* MnVSi2 (space group P21): DFT (PBE) (remark: doubtful: it includes the strain energy of another functional's geometry) energy of formation -0.4 eV per atom
* C<sub>5</sub>Si<sub>7</sub> (space group P3m1, trigonal), H<sub>C</sub> center (site 5 of 5), H doping level: 20%: MS2 density of states within about 0.4 eV of the Fermi level 0.106 states/eV per atom
* θ-Al2O3 (space group C2/m), (100) surface, 11.5 Å film: HSE06@PBE electron affinity 2.1 eV [expt.: Al2O3 (amorphous): electron affinity = 3 eV]
* In<sub>3</sub>P<sub>2</sub>As (space group Imm2, orthorhombic), (010) facet, 6.4 Å thick layer: DFT (PBE) mean distance to the nearest neighbour 2.579 Å, distance between the film's outermost nuclei 4.705 Å, shortest distance between two atoms 2.546 Å